Calculated properties

| compound | space group | system | functional | change in electron potential energy across the fault in the direction of the cation face [eV] |
|---|---|---|---|---|
| hexagonal GaN | P6_3mc | cubic stacking inclusion, four layers thick, on (0001), upper and lower faces combined | PBEsol on r2SCAN geometries | -0.356 |